conversion of adsorbed Mo(NH₂)Br₄ to adsorbed Mo(HBr)(NH)Br₃ on Mo/N-terminated β-Mo₂N(001) by harmonic transition-state theory on rev-vdW-DF2 (remark: this method missed its lab check on barriers) => log₁₀ of the forward rate constant k_f (s⁻¹) at 200 °C -2.6, log₁₀ of the forward rate constant k_f (s⁻¹) at 300 °C 0.2, log₁₀ of the forward rate constant k_f (s⁻¹) at 400 °C 2.2, 300 °C reverse rate constant, log10(k/s⁻¹) 10.3
HfI₂* + H* → HfI* + HI* on the Si-terminated HfSi(210) surface (b < c < a) by harmonic transition-state theory on rev-vdW-DF2 (remark: this method missed its lab check on barriers; the saddle is only one stage's, and another may be higher; DFT didn't follow the whole path) => 200 °C forward rate constant per site at unit coverages, log10(k/s⁻¹) -15.7, 300 °C forward rate constant per site at unit coverages, log10(k/s⁻¹) -10.7, 400 °C forward rate constant per site at unit coverages, log10(k/s⁻¹) -7.2, 300 °C reverse rate constant per site at unit coverages, log10(k/s⁻¹) 9.0
COOH(a) → CO(a) + OH(a) at the Si-terminated WSi₂(112) surface, tetragonal polymorph by harmonic transition-state theory on rev-vdW-DF2 (remark: this method missed its lab check on barriers) => log₁₀ of the forward rate constant k_f (s⁻¹) at 200 °C 5.7, log₁₀ of the forward rate constant k_f (s⁻¹) at 300 °C 7.2, log₁₀ of the forward rate constant k_f (s⁻¹) at 400 °C 8.3, 300 °C reverse rate constant per site at unit coverages, log10(k/s⁻¹) -1.3
CH₃CHCHC(ads) → CH₂CHCHC(ads) + H(ads) on the Mo(110) surface by harmonic transition-state theory on optB88-vdW//rev-vdW-DF2 (remark: the same calculation in rev-vdW-DF2 missed its lab check on barriers) => log₁₀ of the forward rate constant k_f (s⁻¹) at 200 °C 8.2, log₁₀ of the forward rate constant k_f (s⁻¹) at 300 °C 9.0, log₁₀ of the forward rate constant k_f (s⁻¹) at 400 °C 9.6, 300 °C reverse rate constant per site at unit coverages, log10(k/s⁻¹) 3.6
reaction Ta((CH3)3CNH)(NH2)* → Ta((CH3)3CNH2)(NH)* on N-terminated ε-TaN(10-11) by harmonic transition-state theory on optB88-vdW//rev-vdW-DF2 (remark: the same calculation in rev-vdW-DF2 missed its lab check on barriers) => log₁₀ of the forward rate constant k_f (s⁻¹) at 200 °C -4.0, log₁₀ of the forward rate constant k_f (s⁻¹) at 300 °C -0.9, log₁₀ of the forward rate constant k_f (s⁻¹) at 400 °C 1.3, 300 °C reverse rate constant, log10(k/s⁻¹) 1.9
the reaction CH3CCHCCH3* → CH3CCHCCH2* + H* on Al/Ni-terminated NiAl(110) by harmonic transition-state theory on rev-vdW-DF2 (remark: this method missed its lab check on barriers) => log₁₀ of the forward rate constant k_f (s⁻¹) at 200 °C 8.4, log₁₀ of the forward rate constant k_f (s⁻¹) at 300 °C 9.1, log₁₀ of the forward rate constant k_f (s⁻¹) at 400 °C 9.6, 300 °C reverse rate constant per site at unit coverages, log10(k/s⁻¹) 7.8
the reaction CH2CHCH* + O* → CHCHCH* + OH* on Ni(111) by harmonic transition-state theory on r2SCAN+rVV10//rev-vdW-DF2 (remark: the same calculation in rev-vdW-DF2 missed its lab check on barriers) => 200 °C forward rate constant per site at unit coverages, log10(k/s⁻¹) 2.3, 300 °C forward rate constant per site at unit coverages, log10(k/s⁻¹) 4.2, 400 °C forward rate constant per site at unit coverages, log10(k/s⁻¹) 5.6, 300 °C reverse rate constant per site at unit coverages, log10(k/s⁻¹) 3.6
CH₃CNHCH(ads) → CH₃CNHC(ads) + H(ads) on the Ru(0001) surface by harmonic transition-state theory on optB88-vdW//rev-vdW-DF2 (remark: the same calculation in rev-vdW-DF2 missed its lab check on barriers) => log₁₀ of the forward rate constant k_f (s⁻¹) at 200 °C 8.1, log₁₀ of the forward rate constant k_f (s⁻¹) at 300 °C 9.0, log₁₀ of the forward rate constant k_f (s⁻¹) at 400 °C 9.6, 300 °C reverse rate constant per site at unit coverages, log10(k/s⁻¹) 7.1
reaction Mo(CH3NCH2)(N(CH3)2)* → Mo(N(CH3)2)* + CH3NCH2* on Si-terminated tetragonal MoSi2(112) by harmonic transition-state theory on optB88-vdW//rev-vdW-DF2 (remark: the same calculation in rev-vdW-DF2 missed its lab check on barriers) => log₁₀ of the forward rate constant k_f (s⁻¹) at 200 °C 1.2, log₁₀ of the forward rate constant k_f (s⁻¹) at 300 °C 3.5, log₁₀ of the forward rate constant k_f (s⁻¹) at 400 °C 5.1, 300 °C reverse rate constant per site at unit coverages, log10(k/s⁻¹) 7.3
dissociation of adsorbed Hf(NH₃) into Hf* and NH₃* on Hf/N-terminated HfN(100) by harmonic transition-state theory on RPBE//rev-vdW-DF2 (remark: the program warned about an electronic state) => log₁₀ of the forward rate constant k_f (s⁻¹) at 200 °C 3.6, log₁₀ of the forward rate constant k_f (s⁻¹) at 300 °C 5.1, log₁₀ of the forward rate constant k_f (s⁻¹) at 400 °C 6.1, 300 °C reverse rate constant per site at unit coverages, log10(k/s⁻¹) 7.7
the reaction CF2* → CF* + F* on Ir(111) by harmonic transition-state theory on rev-vdW-DF2 (remark: this method missed its lab check on barriers) => log₁₀ of the forward rate constant k_f (s⁻¹) at 200 °C 9.4, log₁₀ of the forward rate constant k_f (s⁻¹) at 300 °C 10.0, log₁₀ of the forward rate constant k_f (s⁻¹) at 400 °C 10.4, 300 °C reverse rate constant per site at unit coverages, log10(k/s⁻¹) 4.6
TiHF₃(a) → TiF₃(a) + H(a) on the Al-terminated (110) face of Al₃Ti by harmonic transition-state theory on RPBE//rev-vdW-DF2 => log₁₀ of the forward rate constant k_f (s⁻¹) at 200 °C 5.3, log₁₀ of the forward rate constant k_f (s⁻¹) at 300 °C 6.8, log₁₀ of the forward rate constant k_f (s⁻¹) at 400 °C 7.8, 300 °C reverse rate constant per site at unit coverages, log10(k/s⁻¹) 10.9
CCHCH₂CCCHCHC(a) → CHCCCH₂CHC(a) + CHC(a) on the rhodium (211) surface by harmonic transition-state theory on RPBE//rev-vdW-DF2 => log₁₀ of the forward rate constant k_f (s⁻¹) at 200 °C 2.0, log₁₀ of the forward rate constant k_f (s⁻¹) at 300 °C 4.0, log₁₀ of the forward rate constant k_f (s⁻¹) at 400 °C 5.4, 300 °C reverse rate constant per site at unit coverages, log10(k/s⁻¹) -1.9
AlBr₂Cl* -> AlBr₂* + Cl* on γ-TiAl(110) with Al termination by harmonic transition-state theory on rev-vdW-DF2 (remark: this method missed its lab check on barriers) => log₁₀ of the forward rate constant k_f (s⁻¹) at 200 °C 10.9, log₁₀ of the forward rate constant k_f (s⁻¹) at 300 °C 11.3, log₁₀ of the forward rate constant k_f (s⁻¹) at 400 °C 11.5, 300 °C reverse rate constant per site at unit coverages, log10(k/s⁻¹) 11.8, log10 of the reactive sticking coefficient at 300 °C 0.0
Si₃H₈* → SiH₃SiHSiH₃* + H* on Si-terminated CoSi₂(111) with 16.1 Si/nm² preadsorbed, simulation cell of 1.12 nm² in the surface plane by harmonic transition-state theory on RPBE//rev-vdW-DF2 (remark: the reactant is unbound in this method, so this means little) => log₁₀ of the forward rate constant k_f (s⁻¹) at 200 °C 6.1, log₁₀ of the forward rate constant k_f (s⁻¹) at 300 °C 7.2, log₁₀ of the forward rate constant k_f (s⁻¹) at 400 °C 8.0
CH₃CH₂CH₂CH* → CH₃CH₂CH₂C* + H* on the Si-terminated C54-TiSi₂(111) surface by harmonic transition-state theory on optB88-vdW//rev-vdW-DF2 (remark: the same calculation in rev-vdW-DF2 missed its lab check on barriers) => log₁₀ of the forward rate constant k_f (s⁻¹) at 200 °C 7.8, log₁₀ of the forward rate constant k_f (s⁻¹) at 300 °C 8.8, log₁₀ of the forward rate constant k_f (s⁻¹) at 400 °C 9.4, 300 °C reverse rate constant per site at unit coverages, log10(k/s⁻¹) 8.5
reaction Ni(tmeda)Cl* → Ni(tmeda)* + Cl* on Si-terminated NiSi2(111), tmeda: tetramethylethylenediamine by harmonic transition-state theory on optB88-vdW//rev-vdW-DF2 (remark: the same calculation in rev-vdW-DF2 missed its lab check on barriers; the barrier may be far too high, as the path may not begin at the reactant's lowest pose) => log₁₀ of the forward rate constant k_f (s⁻¹) at 200 °C 9.2, log₁₀ of the forward rate constant k_f (s⁻¹) at 300 °C 10.1, log₁₀ of the forward rate constant k_f (s⁻¹) at 400 °C 10.7, 300 °C reverse rate constant per site at unit coverages, log10(k/s⁻¹) 6.3
reaction Ru(chd)(CO)2* → Ru(CO)2* + chd* on Ru/Si-terminated CsCl-type RuSi(110), chd: 1,3-cyclohexadiene by harmonic transition-state theory on optB88-vdW//rev-vdW-DF2 (remark: the same calculation in rev-vdW-DF2 missed its lab check on barriers) => log₁₀ of the forward rate constant k_f (s⁻¹) at 200 °C -1.2, log₁₀ of the forward rate constant k_f (s⁻¹) at 300 °C 1.3, log₁₀ of the forward rate constant k_f (s⁻¹) at 400 °C 3.0, 300 °C reverse rate constant per site at unit coverages, log10(k/s⁻¹) 2.9
CH₃C(O)NCH(ads) → CH₃C(O)NC(ads) + H(ads) on the Cu(111) surface by harmonic transition-state theory on r2SCAN+rVV10//rev-vdW-DF2 (remark: the same calculation in rev-vdW-DF2 missed its lab check on barriers) => log₁₀ of the forward rate constant k_f (s⁻¹) at 200 °C 6.4, log₁₀ of the forward rate constant k_f (s⁻¹) at 300 °C 7.8, log₁₀ of the forward rate constant k_f (s⁻¹) at 400 °C 8.8, 300 °C reverse rate constant per site at unit coverages, log10(k/s⁻¹) 6.5
Br loss from SiBr₂I* to give SiBrI* and Br* on the Si-terminated (210) facet of TiSi (axis convention b < c < a) by harmonic transition-state theory on r2SCAN+rVV10//rev-vdW-DF2 (remark: the same calculation in rev-vdW-DF2 missed its lab check on barriers; the saddle is mainly another motion than the bond's breaking) => log₁₀ of the forward rate constant k_f (s⁻¹) at 200 °C 11.5, log₁₀ of the forward rate constant k_f (s⁻¹) at 300 °C 11.6, log₁₀ of the forward rate constant k_f (s⁻¹) at 400 °C 11.8, 300 °C reverse rate constant per site at unit coverages, log10(k/s⁻¹) 9.6
conversion of IrCl(CO)₃* + SiCl₃* into Ir(CO)₃* + SiCl₄* on the Si-terminated IrSi(011) slab (bulk cell with b < a < c) by harmonic transition-state theory on optB88-vdW//rev-vdW-DF2 (remark: the same calculation in rev-vdW-DF2 missed its lab check on barriers; the surface itself rearranges; only an estimate, as no saddle converged) => 200 °C forward rate constant per site at unit coverages, log10(k/s⁻¹) -5.3, 300 °C forward rate constant per site at unit coverages, log10(k/s⁻¹) -2.1, 400 °C forward rate constant per site at unit coverages, log10(k/s⁻¹) 0.2, 300 °C reverse rate constant per site at unit coverages, log10(k/s⁻¹) 6.3
Al(N(CH₃)₂)2(Cp)* → Al(N(CH₃)₂)2* + (Cp)* on the Al/Sc-terminated Al₃Sc(111) surface by harmonic transition-state theory on optB88-vdW//rev-vdW-DF2 (remark: the same calculation in rev-vdW-DF2 missed its lab check on barriers) => log₁₀ of the forward rate constant k_f (s⁻¹) at 200 °C 11.1, log₁₀ of the forward rate constant k_f (s⁻¹) at 300 °C 11.7, log₁₀ of the forward rate constant k_f (s⁻¹) at 400 °C 12.0, 300 °C reverse rate constant per site at unit coverages, log10(k/s⁻¹) 3.0, log10 of the reactive sticking coefficient at 300 °C 0.0
CH₃CH(CH₂)CH₃ ligand loss from Al(CH₃CH(CH₂)CH₃)I* to give AlI* and CH₃CH(CH₂)CH₃* on the Al-terminated (110) surface of Al₃Ta by harmonic transition-state theory on r2SCAN+rVV10//rev-vdW-DF2 (remark: the same calculation in rev-vdW-DF2 missed its lab check on barriers) => log₁₀ of the forward rate constant k_f (s⁻¹) at 200 °C 4.8, log₁₀ of the forward rate constant k_f (s⁻¹) at 300 °C 6.1, log₁₀ of the forward rate constant k_f (s⁻¹) at 400 °C 7.0
splitting of cyclo[CH(SiCl₂)CHCHCHCH] into cyclo[CH(SiCl)CHCHCHCH] and atomic chlorine on silicon-terminated MnP-type RhSi(011) (all species adsorbed, axes b < a < c) by harmonic transition-state theory on r2SCAN+rVV10//rev-vdW-DF2 (remark: the same calculation in rev-vdW-DF2 missed its lab check on barriers) => log₁₀ of the forward rate constant k_f (s⁻¹) at 200 °C 7.7, log₁₀ of the forward rate constant k_f (s⁻¹) at 300 °C 8.6, log₁₀ of the forward rate constant k_f (s⁻¹) at 400 °C 9.2, 300 °C reverse rate constant per site at unit coverages, log10(k/s⁻¹) 9.4
reaction SiCl3CH3* → SiCl2CH3* + Cl* on Si-terminated ZrSi2(021) (axes c < a < b) by harmonic transition-state theory on optB88-vdW//rev-vdW-DF2 (remark: the same calculation in rev-vdW-DF2 missed its lab check on barriers; DFT didn't follow the whole path) => log₁₀ of the forward rate constant k_f (s⁻¹) at 200 °C 8.2, log₁₀ of the forward rate constant k_f (s⁻¹) at 300 °C 8.9, log₁₀ of the forward rate constant k_f (s⁻¹) at 400 °C 9.3, 300 °C reverse rate constant per site at unit coverages, log10(k/s⁻¹) -3.3, log10 of the reactive sticking coefficient at 300 °C -3.1
reaction Ta(CH3NCH2)(N(CH3)2)4* → Ta(N(CH3)2)4* + CH3NCH2* on Si-terminated TaSi2(10-12) by harmonic transition-state theory on rev-vdW-DF2 (remark: this method missed its lab check on barriers; an earlier saddle may be higher) => log₁₀ of the forward rate constant k_f (s⁻¹) at 200 °C 1.6, log₁₀ of the forward rate constant k_f (s⁻¹) at 300 °C 3.5, log₁₀ of the forward rate constant k_f (s⁻¹) at 400 °C 4.8, 300 °C reverse rate constant per site at unit coverages, log10(k/s⁻¹) -8.0
WBr5* + BH2* → WBr4* + BH2Br* on W(110) by harmonic transition-state theory on rev-vdW-DF2 (remark: this method missed its lab check on barriers; only an estimate, as no saddle converged) => 200 °C forward rate constant per site at unit coverages, log10(k/s⁻¹) 11.3, 300 °C forward rate constant per site at unit coverages, log10(k/s⁻¹) 11.7, 400 °C forward rate constant per site at unit coverages, log10(k/s⁻¹) 12.0, 300 °C reverse rate constant per site at unit coverages, log10(k/s⁻¹) 10.7
reaction Rh(Me-amd)* → Rh* + Me-amd* on Al/Rh-terminated RhAl(110), Me-amd: N,N'-dimethylacetamidinate by harmonic transition-state theory on RPBE//rev-vdW-DF2 => log₁₀ of the forward rate constant k_f (s⁻¹) at 200 °C 12.1, log₁₀ of the forward rate constant k_f (s⁻¹) at 300 °C 12.2, log₁₀ of the forward rate constant k_f (s⁻¹) at 400 °C 12.3, 300 °C reverse rate constant per site at unit coverages, log10(k/s⁻¹) 9.3
surface reaction SiClOC(CH₃)(CHC(CH₃)(O))(ads) → SiOC(CH₃)(CHC(CH₃)(O))(ads) + Cl(ads) on PtSi(011) with Si termination (b < a < c setting) by harmonic transition-state theory on r2SCAN+rVV10//rev-vdW-DF2 (remark: the same calculation in rev-vdW-DF2 missed its lab check on barriers) => log₁₀ of the forward rate constant k_f (s⁻¹) at 200 °C 6.7, log₁₀ of the forward rate constant k_f (s⁻¹) at 300 °C 7.7, log₁₀ of the forward rate constant k_f (s⁻¹) at 400 °C 8.4, 300 °C reverse rate constant per site at unit coverages, log10(k/s⁻¹) 8.1
the reaction Al(Me-amd)I2* → Al(Me-amd)I* + I* on Al-terminated θ-CuAl2(001), Me-amd: N,N'-dimethylacetamidinate by harmonic transition-state theory on optB88-vdW//rev-vdW-DF2 (remark: the same calculation in rev-vdW-DF2 missed its lab check on barriers) => log₁₀ of the forward rate constant k_f (s⁻¹) at 200 °C 11.6, log₁₀ of the forward rate constant k_f (s⁻¹) at 300 °C 11.8, log₁₀ of the forward rate constant k_f (s⁻¹) at 400 °C 11.9, 300 °C reverse rate constant per site at unit coverages, log10(k/s⁻¹) 10.3, log10 of the reactive sticking coefficient at 300 °C 0.0
the reaction Si(CH3)(N(C(CH3)(NCH3))(CH3))* → SiN(C(CH3)(NCH3))(CH3)* + CH3* on Co(0001) by harmonic transition-state theory on optB88-vdW//rev-vdW-DF2 (remark: the same calculation in rev-vdW-DF2 missed its lab check on barriers) => log₁₀ of the forward rate constant k_f (s⁻¹) at 200 °C -0.3, log₁₀ of the forward rate constant k_f (s⁻¹) at 300 °C 2.1, log₁₀ of the forward rate constant k_f (s⁻¹) at 400 °C 3.7, 300 °C reverse rate constant per site at unit coverages, log10(k/s⁻¹) 5.7
N(CH₃)₂ ligand loss from Al(N(CH₃)₂)F* to give AlF* and N(CH₃)₂* on the Al-terminated (100) surface of RuAl by harmonic transition-state theory on r2SCAN+rVV10//rev-vdW-DF2 (remark: the same calculation in rev-vdW-DF2 missed its lab check on barriers) => log₁₀ of the forward rate constant k_f (s⁻¹) at 200 °C 0.2, log₁₀ of the forward rate constant k_f (s⁻¹) at 300 °C 2.5, log₁₀ of the forward rate constant k_f (s⁻¹) at 400 °C 4.2, 300 °C reverse rate constant per site at unit coverages, log10(k/s⁻¹) 10.4